Formula	Case	Method	Remark	Ferroelectric switching barrier [meV per formula unit]
vacancy-compensated Na-doped wurtzite ZnO (Na on 4.17% of cation sites, vacancies on 2.08% of O sites)	unstressed, one Zn$_{46}$Na$_2$O$_{47}$ SQS, +P to −P along the lowest unconstrained path located, 48 f.u. switched	DFT-LDA	not checked against measurements	55.5